Compound & Symmetry & System & Method & Remark & Result \\
\hline
YNiBN & P4/nmm & - & r²SCAN+rVV10 & - & compression modulus 198 GPa \\
Sc3RhSi3 & Pnma & (001) surface & RPBE & - & hydrogen adsorption energy calculated with the RPBE functional -0.50 eV; ΔE_CO* (RPBE) -1.937 eV; RPBE adsorption energy difference ΔE_H − ΔE_CO 1.43 eV \\
(100) Mn$_2$Co$_3$Ga surface & Cmmm & - & r2SCAN & - & surface energy σ 2.1 J/m2 \\
MgTi3Ni4 & R-3m & - & r2SCAN & - & formation enthalpy -0.3 eV atom⁻¹ \\
Pt3Ge2 & Cmcm & (001) surface, slab: large & RPBE & - & oxygen adsorption energy calculated with the RPBE functional 1.10 eV; ΔE_CO* (RPBE) -1.70 eV; RPBE adsorption energy difference ΔE_O − ΔE_CO 2.80 eV \\
Zr$_3$Ni$_2$Ge$_3$ & Cmcm & - & r2SCAN & - & computed band gap 0.0 eV \\
Cr16Ta15VO88 & R3m & - & HSE06 & - & computed band gap with SOC 2.94 eV \\
CaIn$_2$Se$_4$ & R$\bar{3}$m & - & r²SCAN+rVV10 & - & E$_b$ (hydrogenic donor) 15.8 meV; orbit radius of a donor electron in the hydrogenic model 41.0 Å; static dielectric constant for point-charge screening 11.2 \\
TlAg$_3$Cu$_4$Al$_8$Te$_{16}$ & I$\bar{4}$ & - & HSEsol & - & computed band gap with SOC 0.56 eV; theoretical density 5.43 g/cm3; formation energy ΔE$_{cp}$ relative to the most competing phases 60 meV atom⁻¹ \\
weberite-type Ag$_2$Te$_2$O$_7$ & - & - & r2SCAN & - & formation enthalpy -0.8 eV atom⁻¹ \\
Ni4Ta2O9 & P-3c1 & (10-11) surface & r2SCAN & - & surface energy σ 1.2 J/m2 \\
(0001) Sn$_3$Se$_4$ surface & R$\bar{3}$m & - & the study of adsorption in HSE06 (starting from r²SCAN's structures) & - & E$_{ads}$ of CO (HSE06) 0.00 eV \\
In7VAs8S32 & I-4 & - & r²SCAN+rVV10 & - & compression modulus 23 GPa \\
SnIrSe & P2$_1$/c & - & r²SCAN, over all directions & - & electron effective mass 2.25 m0 \\
ThFeAsN & P4/nmm & Mg interstitial defect (Mg$_{\mathrm{i}}$) & r2SCAN & with one Fe atom pushed out of its site, with the framework broken & binding energy of a single interstitial Mg atom -2.48 eV \\
Pd4AuB & C2/m & (20-3) surface & r2SCAN & - & surface energy σ 1.6 J/m2 \\
CuGaCr$_4$S$_8$ & F$\bar{4}$3m & - & r2SCAN & - & rigidity modulus 48 GPa; Young modulus 124 GPa \\
Nb$_5$Si$_3$B & P6$_3$/mcm & - & PBEsol & - & cell volume per atom 15 A^3/atom \\
Ag$_2$Ga$_2$TeS$_3$ & C2 & - & HSE06 with spin-orbit coupling & - & computed band gap 1.9 eV \\
Cd4Se3S & Pmn21 & - & r²SCAN+rVV10 & - & theoretical density 5.42 g/cm3; formation energy ΔE$_{cp}$ relative to the most competing phases 2 meV atom⁻¹; cohesive energy 2.80 eV atom⁻¹ \\
LiBa$_3$Ir$_2$O$_9$ & P6$_3$/mmc & neutral O vacancy (VO) & r2SCAN & - & vacancy-induced Δμ$_{tot}$ 0.00 μB \\
Y$_3$Ni$_6$Ge$_2$ & Im$\bar{3}$m & - & r²SCAN, quasi-harmonic to first order & - & r2SCAN-calculated average linear thermal expansivity at T = 300 K 13.6 ppm/K; r²SCAN mean coefficient of linear thermal expansion (CLTE) between 300 and 1000 K 14.4 ppm/K; r2SCAN-calculated mean Grüneisen constant at 300 K 1.89; r2SCAN thermal pressure coefficient at 300 K 4.83 MPa/K \\
Mn$_2$Ge & Pnma & - & r2SCAN & - & formation enthalpy -0.2 eV atom⁻¹ \\
NpTaO$_4$ & C2/c & - & r2SCAN & - & theoretical density 10.01 g/cm3; formation energy ΔE$_{cp}$ relative to the most competing phases 6 meV atom⁻¹; cohesive energy 7.31 eV atom⁻¹ \\